Formula, Space group, Case, Method, Electron affinity [eV]
monoclinic Zn3Se2S, "Cc, No. 9", "(1 0 1) slab, Zn3Se2S-terminated, with Zn3Se2S beneath, from the bulk band edges", HSE06, 3.73
tetragonal InPt2Hf2Sb, "I-42d, No. 122", "(0 0 1) slab, terminated by 2 Pt, with Hf2InSb beneath, from the bulk band edges", r²SCAN, 3.94